DFT results

Q: What does PBEsol (partly with r²SCAN force constants) + T-matrix and Boltzmann transport give for a Ta atom occupying a Ga lattice site in monoclinic Ga2O3 (octahedral Ga site, charge +2, no free-carrier scattering, 1e20 defects/cm³) (remark: the same calculation in r2SCAN missed its lab check on dopants that give free carriers; the defect's scattering is probably a little low)?
A: The mean phonon-defect scattering rate τ⁻¹ at a frequency of 1.5 THz is 9.5 ns⁻¹, the mean phonon-defect scattering rate τ⁻¹ at a frequency of 2 THz is 100 ns⁻¹, the mean phonon-defect scattering rate τ⁻¹ at a frequency of 3 THz is 150 ns⁻¹, the mean phonon-defect scattering rate τ⁻¹ at a frequency of 4 THz is 88 ns⁻¹ and the mean phonon-defect scattering rate τ⁻¹ at a frequency of 6 THz is 86 ns⁻¹.

Q: What does PBEsol (partly with r²SCAN force constants) + T-matrix and Boltzmann transport give for a Pt atom occupying a Si lattice site in 4H-SiC [P6_3mc] (4H polytype, hexagonal (h) Si site, charge +2, no free-carrier scattering, 1e20 defects/cm³) (remark: the same calculation in r2SCAN missed its lab check on dopants that give free carriers; the defect's scattering is probably a little low; from a small supercell, whose images affect the defect strongly)?
A: The mean phonon-defect scattering rate τ⁻¹ at a frequency of 2 THz is 8.3 ns⁻¹, the mean phonon-defect scattering rate τ⁻¹ at a frequency of 3 THz is 730 ns⁻¹, the mean phonon-defect scattering rate τ⁻¹ at a frequency of 4 THz is 160 ns⁻¹, the mean phonon-defect scattering rate τ⁻¹ at a frequency of 6 THz is 52 ns⁻¹, the mean phonon-defect scattering rate τ⁻¹ at a frequency of 8 THz is 74 ns⁻¹ and the mean phonon-defect scattering rate τ⁻¹ at a frequency of 12 THz is 100 ns⁻¹.